4H-carborundum, complex formed by an O interstitial and interstitial C, 4H polytype, charge +1, spin 1/2, about Cs symmetry, nucleus: C with 1 O at 1.46 Å, 1 C at 1.48 Å and 2 Si at 1.86 Å, 1.48 Å from the atom with the most spin / r2SCAN on HSE06 geometries (remark: in a test radical the isotropic part was over 25% off the all-electron value) / ¹³C isotropic hyperfine parameter a_iso: -18.3 MHz / anisotropic ¹³C HFC A_aniso (A∥ = A_iso + 2A_aniso): 3.91 MHz
carbon [Fd-3m, no. 227], substitutional F impurity, charge -1, spin 1, about C3v symmetry, nucleus: C with 4 C at 1.54 to 1.55 Å, 2.51 Å from the atom with the most spin, mean of 3 alike / r2SCAN on HSE06 geometries (remark: in a test radical the isotropic part was over 25% off the all-electron value) / ¹³C isotropic hyperfine parameter a_iso: 8.03 MHz / anisotropic ¹³C HFC A_aniso (A∥ = A_iso + 2A_aniso): -0.76 MHz